PBEsol on HSE06 geometries run on HfO2 (Pca21), Zr on Hf's site, charge -1, spin 1/2, about C1 symmetry, nucleus: O with 3 Hf at 2.03 to 2.16 Å, 3.54 Å from the atom with the most spin (remark: the electron may be partly the host's own) finished: ¹⁷O A_iso = -18.7 MHz, electron–nuclear dipolar coupling constant T for ¹⁷O (A∥ = A_iso + 2T) = -3.38 MHz, e²qQ/h for ¹⁷O = 1.52 MHz, spin density integrated over the atom's Voronoi cell = 0.052 electrons
DFT-HSE06 run on ordered Hf0.5Zr0.5O2 (Pc), H–Si defect pair (H_i–Si_Hf), polar orthorhombic phase, Hf and Zr in alternate (001) planes, charge 0, spin 1/2, about C1 symmetry, nucleus: O with 1 Si at 1.64 Å, 1 Hf at 2.12 Å and 1 Zr at 2.26 Å, 1.64 Å from the atom with the most spin (remark: this charge is never the stable one) finished: ¹⁷O A_iso = -26.7 MHz, electron–nuclear dipolar coupling constant T for ¹⁷O (A∥ = A_iso + 2T) = -5.76 MHz, e²qQ/h for ¹⁷O = 3.20 MHz, η_EFG = 0.77, spin density integrated over the atom's Voronoi cell = 0.032 electrons, site-projected net spin of s character (PAW sphere) = 0.003 electrons
DFT-HSE06 run on monoclinic ZrO2 (P21/c), F on O's site next to Ga on Zr's site, charge +1, spin 1/2, on the O site with 3 Zr at a mean 2.09 Å, about C1 symmetry, nucleus: O with 3 Zr at 2.04 to 2.19 Å, 2.8 Å from the atom with the most spin (remark: a lower, rearranged state exists) finished: ¹⁷O A_iso = -6.54 MHz, electron–nuclear dipolar coupling constant T for ¹⁷O (A∥ = A_iso + 2T) = -5.68 MHz, spin density integrated over the atom's Voronoi cell = 0.031 electrons, site-projected net spin of s character (PAW sphere) = 0.001 electrons, p contribution to the site's PAW-sphere spin magnetisation = 0.029 electrons
DFT-HSE06 run on α-Al2O3 (R-3c), C on O's site next to F on O's site, charge +1, spin 1, about C1 symmetry, nucleus: O with 4 Al at 1.86 to 2.09 Å, 2.56 Å from the atom with the most spin (remark: the ground state is unsure) finished: ¹⁷O A_iso = -18.9 MHz, electron–nuclear dipolar coupling constant T for ¹⁷O (A∥ = A_iso + 2T) = -5.83 MHz, e²qQ/h for ¹⁷O = 2.63 MHz, η_EFG = 0.18, spin density integrated over the atom's Voronoi cell = 0.070 electrons, site-projected net spin of s character (PAW sphere) = 0.005 electrons
DD-PBE0 on HSE06 geometries run on rutile germanium(IV) oxide, Ir at the Ge position (Ir_Ge), charge 0, spin 1/2, about D2h symmetry, nucleus: O with 2 Ge at 1.86 to 1.89 Å and 1 Ir at 1.97 Å, 1.97 Å from the atom with the most spin, mean of 4 alike finished: ¹⁷O A_iso = -2.96 MHz, electron–nuclear dipolar coupling constant T for ¹⁷O (A∥ = A_iso + 2T) = -5.97 MHz, e²qQ/h for ¹⁷O = 8.26 MHz, spin density integrated over the atom's Voronoi cell = 0.031 electrons
r2SCAN on HSE06 geometries run on hafnon (hafnium(IV) silicate), Y–Al defect pair (Y_Hf–Al_Si), charge -1, spin 1/2, about Cs symmetry, nucleus: O with 1 Si at 1.63 Å and 2 Hf at 2.11 to 2.29 Å, 2.73 Å from the atom with the most spin, mean of 2 alike (remark: in a test radical the isotropic part was over 25% off the all-electron value) finished: ¹⁷O A_iso = -7.55 MHz, electron–nuclear dipolar coupling constant T for ¹⁷O (A∥ = A_iso + 2T) = -7.50 MHz
DD-PBE0 on HSE06 geometries run on cubic MgO (magnesium monoxide) (Fm-3m), H–Na defect pair (H_i–Na_Mg), charge -1, spin 1/2, about C3v symmetry, nucleus: O with 1 H at 2.00 Å and 6 Mg at 2.05 to 2.19 Å, 2.0 Å from the atom with the most spin (remark: this charge is never the stable one) finished: ¹⁷O A_iso = -76.5 MHz, electron–nuclear dipolar coupling constant T for ¹⁷O (A∥ = A_iso + 2T) = -16.3 MHz, e²qQ/h for ¹⁷O = -0.01 MHz, spin density integrated over the atom's Voronoi cell = 0.094 electrons